Simulation summary

Q: What does r²SCAN give for Ti₂Pt₃Zn₂ (space group #166)?
A: The states at the Fermi level per eV per atom of its element (Ti 3d) is 1.07, the states at the Fermi level per eV per atom of its element (Pt 5d) is 0.22 and the states at the Fermi level per eV per atom of its element (Zn 3d) is 0.004.

Q: What does r²SCAN give for Mg₂In₇ (space group #162)?
A: The mean Bader charge (Mg) is 1.38 e and the mean Bader charge (In) is -0.39 e.